compound & space group & case & method & remark & substitution energy E$_{sub}$ [eV] \\
\hline
Sr$_{4}$SbAs & P4/mmm & Ca atom occupying a Sr lattice site, 1 in every 16 substituted & HSE06 hybrid DFT & - & 0.10 \\
Pd$_{3}$AuBi$_{6}$Sb$_{2}$ & R$\bar{3}$ & Zn atom occupying an Au lattice site, 1 in every 4 substituted & MACE-MPA-0 (machine-learned potential) & - & 0.49 \\
YPd8Ga4 & C2/m & Hg substituting for Ga, 1 in 8 & r2SCAN+rVV10 & doubtful: it includes the strain energy of another functional's geometry & 1.45 \\
CaScAuSe3 & P21/m & Ag substituting for Ca, 1 in 4 & r2SCAN meta-GGA & - & 4.13 \\